RuLaGeN (space group #129) | r2SCAN | main component V_zz of the EFG tensor at N: 1.39 ×10²¹ V/m² | N quadrupolar asymmetry parameter η_Q: 0.00 | magnitude of the N quadrupole coupling constant: 0.688 MHz | frequency of the uppermost N NQR line: 0.516 MHz
Mg3Na2F8 (space group #12) | r2SCAN | main component V_zz of the EFG tensor at Na: -0.46 ×10²¹ V/m² | Na quadrupolar asymmetry parameter η_Q: 0.05 | magnitude of the Na quadrupole coupling constant: 1.15 MHz | frequency of the uppermost Na NQR line: 0.576 MHz
Sn6GaIn8 (space group #148) | r2SCAN | main component V_zz of the EFG tensor at Ga: 4.81 ×10²¹ V/m² | Ga quadrupolar asymmetry parameter η_Q: 0.00 | magnitude of the Ga quadrupole coupling constant: 19.9 MHz | frequency of the uppermost Ga NQR line: 9.95 MHz | main component V_zz of the EFG tensor at Sn: 2.55 ×10²¹ V/m² | Sn quadrupolar asymmetry parameter η_Q: 0.60
RbNaZn2Sb2 (space group P-3m1) | r2SCAN+rVV10 | main component V_zz of the EFG tensor at Rb: -2.75 ×10²¹ V/m² | Rb quadrupolar asymmetry parameter η_Q: 0.00 | magnitude of the Rb quadrupole coupling constant: 8.88 MHz | frequency of the uppermost Rb NQR line: 4.44 MHz | main component V_zz of the EFG tensor at Na: 0.044 ×10²¹ V/m² | Na quadrupolar asymmetry parameter η_Q: 0.00
α-Fe2O3 (space group #167) | r2SCAN+U | main component V_zz of the EFG tensor at Fe: 2.24 ×10²¹ V/m² | Fe quadrupolar asymmetry parameter η_Q: 0.00 | main component V_zz of the EFG tensor at O: -3.99 ×10²¹ V/m² | O quadrupolar asymmetry parameter η_Q: 0.57 | magnitude of the O quadrupole coupling constant: 2.47 MHz | frequency of the uppermost O NQR line: 0.702 MHz
AgCeSi2 (space group #63) | r2SCAN | main component V_zz of the EFG tensor at Ag: -3.27 ×10²¹ V/m² | Ag quadrupolar asymmetry parameter η_Q: 0.28
Cs2Y2NpSe6 (space group C2/m) | r2SCAN+rVV10 | main component V_zz of the EFG tensor at Cs: -11.4 ×10²¹ V/m² | Cs quadrupolar asymmetry parameter η_Q: 0.06 | magnitude of the Cs quadrupole coupling constant: 0.945 MHz | frequency of the uppermost Cs NQR line: 0.202 MHz | main component V_zz of the EFG tensor at Y: 1.44 ×10²¹ V/m² | Y quadrupolar asymmetry parameter η_Q: 0.15
RbIrCdIn2 (space group P4/mmm) | r2SCAN | main component V_zz of the EFG tensor at In: -44.2 ×10²¹ V/m² | In quadrupolar asymmetry parameter η_Q: 0.08 | magnitude of the In quadrupole coupling constant: 826 MHz | frequency of the uppermost In NQR line: 138 MHz
Sc3Pt2In3 (space group P-62m) | r2SCAN | main component V_zz of the EFG tensor at Sc: 3.92 ×10²¹ V/m² | Sc quadrupolar asymmetry parameter η_Q: 0.36 | magnitude of the Sc quadrupole coupling constant: 20.9 MHz | frequency of the uppermost Sc NQR line: 4.41 MHz | main component V_zz of the EFG tensor at In: -9.67 ×10²¹ V/m² | In quadrupolar asymmetry parameter η_Q: 0.61
TiRaF6 (space group #166) | r2SCAN | main component V_zz of the EFG tensor at Ra: 11.1 ×10²¹ V/m² | Ra quadrupolar asymmetry parameter η_Q: 0.00 | main component V_zz of the EFG tensor at Ti: -1.41 ×10²¹ V/m² | Ti quadrupolar asymmetry parameter η_Q: 0.00 | magnitude of the Ti quadrupole coupling constant: 8.44 MHz | frequency of the uppermost Ti NQR line: 1.81 MHz
Ga16Pt7Ti6 (space group #225) | r2SCAN | main component V_zz of the EFG tensor at Ti: 1.84 ×10²¹ V/m² | Ti quadrupolar asymmetry parameter η_Q: 0.00 | magnitude of the Ti quadrupole coupling constant: 11.0 MHz | frequency of the uppermost Ti NQR line: 2.35 MHz
NiVTa (space group #74) | r2SCAN | main component V_zz of the EFG tensor at Ta: -1.38 ×10²¹ V/m² | Ta quadrupolar asymmetry parameter η_Q: 0.90 | magnitude of the Ta quadrupole coupling constant: 106 MHz | frequency of the uppermost Ta NQR line: 20.7 MHz | main component V_zz of the EFG tensor at V: 2.33 ×10²¹ V/m² | V quadrupolar asymmetry parameter η_Q: 0.56